Relaxed structures from a DFT study of the etch step HF(g) → F (on 1 In) + H (on 1 As) (HF splitting its H-F bond, starting over In and As) on bare InAs(110)

They can include metastable forms, forms that only their symmetry keeps from distorting, and reference structures, such as a clean host or a free molecule. Many lattices were held, and may come from another functional. Learned potentials proposed many of the starting structures, and made any amorphous part.

A slab (30 As, 1 F, 1 H and 30 In atoms), relaxed in r2SCAN+rVV10 with the first 24 atoms held:
62
Lattice="12.9027 0 0 0 12.1648 0 0 0 22.5" pbc="T T F"
As 2.15 1.718 6.001
As 6.451 1.719 6
As 10.752 1.718 6.001
As 2.151 7.801 6
As 6.451 7.801 6
As 10.752 7.801 6
In 0 0.429 6.723
In 4.301 0.43 6.723
In 8.601 0.43 6.723
In 0 6.512 6.723
In 4.301 6.512 6.723
In 8.602 6.512 6.723
In 2.15 3.001 8.326
In 6.451 3 8.326
In 10.753 3.001 8.326
In 2.151 9.083 8.326
In 6.451 9.083 8.326
In 10.752 9.083 8.326
As 0 4.536 8.421
As 4.301 4.535 8.42
As 8.602 4.535 8.42
As 0 10.617 8.421
As 4.301 10.618 8.421
As 8.602 10.618 8.421
As 6.457 1.516 10.539
As 2.15 1.542 10.565
As 10.766 1.548 10.571
In 4.292 6.101 10.552
In 8.599 6.086 10.568
In 12.897 6.085 10.569
As 2.141 7.644 10.575
As 6.451 7.644 10.572
As 10.746 7.646 10.576
In 0.008 12.143 10.579
In 4.293 12.146 10.573
In 8.623 12.153 10.571
In 6.437 3.008 12.723
As 0.001 4.54 12.715
As 4.296 4.536 12.659
As 8.595 4.538 12.714
As 0.019 10.597 12.732
As 4.297 10.603 12.724
As 8.589 10.642 12.743
In 2.149 3.005 12.794
In 10.751 3.013 12.799
In 6.453 9.071 12.83
In 10.747 9.094 12.826
In 2.169 9.033 12.86
In 4.239 0.426 14.4
In 12.891 0.427 14.407
In 8.609 0.473 14.429
In 0.029 6.501 14.438
In 8.615 6.513 14.426
In 4.372 6.363 14.52
As 2.123 1.743 15.139
As 6.397 1.738 15.068
As 10.758 1.749 15.144
As 6.469 7.798 15.147
As 10.772 7.793 15.143
As 2.209 7.726 15.174
H 5.445 3.709 15.864
F 4.972 4.5 16.133

A slab (30 As, 1 F, 1 H and 30 In atoms), relaxed in r2SCAN+rVV10 with the first 24 atoms held:
62
Lattice="12.9027 0 0 0 12.1648 0 0 0 22.5" pbc="T T F"
As 2.15 1.718 6.001
As 6.451 1.719 6
As 10.752 1.718 6.001
As 2.151 7.801 6
As 6.451 7.801 6
As 10.752 7.801 6
In 0 0.429 6.723
In 4.301 0.43 6.723
In 8.601 0.43 6.723
In 0 6.512 6.723
In 4.301 6.512 6.723
In 8.602 6.512 6.723
In 2.15 3.001 8.326
In 6.451 3 8.326
In 10.753 3.001 8.326
In 2.151 9.083 8.326
In 6.451 9.083 8.326
In 10.752 9.083 8.326
As 0 4.536 8.421
As 4.301 4.535 8.42
As 8.602 4.535 8.42
As 0 10.617 8.421
As 4.301 10.618 8.421
As 8.602 10.618 8.421
As 6.455 1.521 10.537
In 8.626 0.002 10.555
As 2.144 1.558 10.581
As 10.768 1.557 10.582
In 0.004 6.058 10.583
In 4.287 6.09 10.563
In 8.601 6.08 10.581
As 2.135 7.632 10.559
As 6.447 7.637 10.569
As 10.762 7.619 10.559
In 0.01 12.147 10.578
In 4.282 12.163 10.559
In 6.406 3.125 12.638
As 4.279 4.622 12.715
As 0.028 10.595 12.718
As 4.281 10.572 12.679
As 8.59 10.559 12.656
In 2.186 3.043 12.805
In 10.753 3.028 12.809
As 0.007 4.55 12.763
As 8.605 4.57 12.764
In 10.774 9.059 12.8
In 2.159 8.987 12.856
In 6.42 9.007 12.864
In 4.03 0.307 14.407
In 8.843 0.286 14.38
In 0.017 0.41 14.405
In 0.039 6.534 14.487
In 8.581 6.565 14.483
As 6.439 1.383 14.69
In 4.341 6.243 14.822
As 10.768 7.825 15.146
As 10.795 1.742 15.172
As 2.097 1.788 15.188
As 2.196 7.78 15.189
As 6.441 7.832 15.194
H 6.412 2.349 15.851
F 4.504 4.71 16.116

A slab (30 As, 1 F, 1 H and 30 In atoms), relaxed in r2SCAN+rVV10 with the first 24 atoms held:
62
Lattice="12.9027 0 0 0 12.1648 0 0 0 22.5" pbc="T T F"
As 2.15 1.718 6.001
As 6.451 1.719 6
As 10.752 1.718 6.001
As 2.151 7.801 6
As 6.451 7.801 6
As 10.752 7.801 6
In 0 0.429 6.723
In 4.301 0.43 6.723
In 8.601 0.43 6.723
In 0 6.512 6.723
In 4.301 6.512 6.723
In 8.602 6.512 6.723
In 2.15 3.001 8.326
In 6.451 3 8.326
In 10.753 3.001 8.326
In 2.151 9.083 8.326
In 6.451 9.083 8.326
In 10.752 9.083 8.326
As 0 4.536 8.421
As 4.301 4.535 8.42
As 8.602 4.535 8.42
As 0 10.617 8.421
As 4.301 10.618 8.421
As 8.602 10.618 8.421
As 6.452 7.599 10.54
In 4.29 0.018 10.555
In 8.595 0.003 10.569
In 12.894 0.004 10.568
As 2.138 1.562 10.575
As 6.448 1.562 10.573
As 10.742 1.563 10.578
In 0.003 6.06 10.58
In 4.288 6.063 10.572
In 8.613 6.065 10.574
As 2.146 7.624 10.565
As 10.758 7.624 10.568
As 0.015 4.517 12.734
As 4.294 4.517 12.722
As 8.586 4.557 12.747
In 6.431 9.088 12.728
As 4.291 10.618 12.664
As 8.59 10.617 12.712
As 12.9 10.62 12.711
In 6.451 2.986 12.833
In 10.746 3.011 12.828
In 2.145 9.086 12.796
In 10.748 9.094 12.793
In 2.162 2.951 12.861
In 0.023 0.414 14.436
In 8.61 0.427 14.424
In 4.235 6.503 14.4
In 12.882 6.512 14.41
In 8.608 6.556 14.428
In 4.365 0.282 14.523
As 6.466 1.711 15.147
As 10.768 1.707 15.143
As 2.119 7.822 15.141
As 6.393 7.815 15.073
As 10.751 7.84 15.146
As 2.2 1.643 15.173
H 5.46 9.791 15.876
F 4.987 10.583 16.141

A slab (30 As, 1 F, 1 H and 30 In atoms), relaxed in r2SCAN+rVV10 with the first 24 atoms held:
62
Lattice="12.9027 0 0 0 12.1648 0 0 0 22.5" pbc="T T F"
As 2.15 1.718 6.001
As 6.451 1.719 6
As 10.752 1.718 6.001
As 2.151 7.801 6
As 6.451 7.801 6
As 10.752 7.801 6
In 0 0.429 6.723
In 4.301 0.43 6.723
In 8.601 0.43 6.723
In 0 6.512 6.723
In 4.301 6.512 6.723
In 8.602 6.512 6.723
In 2.15 3.001 8.326
In 6.451 3 8.326
In 10.753 3.001 8.326
In 2.151 9.083 8.326
In 6.451 9.083 8.326
In 10.752 9.083 8.326
As 0 4.536 8.421
As 4.301 4.535 8.42
As 8.602 4.535 8.42
As 0 10.617 8.421
As 4.301 10.618 8.421
As 8.602 10.618 8.421
As 6.45 1.547 10.567
As 10.753 1.548 10.564
As 2.148 1.553 10.567
In -0.001 6.075 10.569
In 4.305 6.077 10.572
In 8.598 6.081 10.565
As 2.15 7.627 10.565
As 6.45 7.636 10.571
As 10.752 7.632 10.564
In 0.002 12.16 10.568
In 4.296 12.161 10.569
In 8.6 12.16 10.567
As 0.002 4.537 12.716
As 4.296 4.538 12.726
As 8.6 4.534 12.711
As 0.004 10.613 12.712
As 4.298 10.616 12.705
As 8.6 10.611 12.708
In 2.148 2.994 12.814
In 6.447 3.003 12.799
In 10.754 3.004 12.799
In 2.154 9.077 12.804
In 6.445 9.081 12.814
In 10.755 9.083 12.802
In 4.27 0.388 14.447
In 8.607 0.436 14.388
In 12.901 0.428 14.406
In 4.3 6.516 14.43
In 8.602 6.513 14.405
In 12.901 6.518 14.411
As 2.139 1.723 15.139
As 6.448 1.706 15.122
As 10.75 1.72 15.128
As 2.147 7.809 15.142
As 6.458 7.808 15.146
As 10.75 7.806 15.135
F 4.79 11.241 16.572
H 5.618 11.658 16.693

A slab (30 As, 1 F, 1 H and 30 In atoms), relaxed in r2SCAN+rVV10 with the first 24 atoms held:
62
Lattice="12.9027 0 0 0 12.1648 0 0 0 22.5" pbc="T T F"
As 2.15 1.718 6.001
As 6.451 1.719 6
As 10.752 1.718 6.001
As 2.151 7.801 6
As 6.451 7.801 6
As 10.752 7.801 6
In 0 0.429 6.723
In 4.301 0.43 6.723
In 8.601 0.43 6.723
In 0 6.512 6.723
In 4.301 6.512 6.723
In 8.602 6.512 6.723
In 2.15 3.001 8.326
In 6.451 3 8.326
In 10.753 3.001 8.326
In 2.151 9.083 8.326
In 6.451 9.083 8.326
In 10.752 9.083 8.326
As 0 4.536 8.421
As 4.301 4.535 8.42
As 8.602 4.535 8.42
As 0 10.617 8.421
As 4.301 10.618 8.421
As 8.602 10.618 8.421
As 6.445 1.526 10.536
As 10.759 1.548 10.572
As 2.147 1.552 10.567
In 0.002 6.058 10.576
In 4.296 6.084 10.574
In 8.601 6.086 10.569
As 2.138 7.626 10.561
As 6.451 7.64 10.58
As 10.764 7.622 10.558
In 0.005 12.152 10.578
In 4.28 12.154 10.575
In 8.613 12.163 10.562
In 6.437 3.074 12.677
As 0.028 4.515 12.722
As 8.616 4.544 12.726
As 4.276 4.562 12.746
As 0.013 10.627 12.737
As 4.284 10.644 12.705
As 8.608 10.574 12.68
In 2.175 2.947 12.836
In 10.768 3.008 12.803
In 2.17 9.074 12.8
In 6.404 9.089 12.833
In 10.78 9.065 12.795
In 8.809 0.324 14.401
In 0.012 6.506 14.408
In 8.587 6.538 14.415
In 0.029 0.43 14.455
In 4.294 6.556 14.453
As 6.413 1.36 14.71
In 4.032 0.026 14.816
As 10.76 7.798 15.126
As 2.127 1.761 15.197
As 10.792 1.754 15.174
As 2.131 7.83 15.151
As 6.455 7.83 15.171
H 6.579 2.315 15.872
F 4.312 10.926 16.323
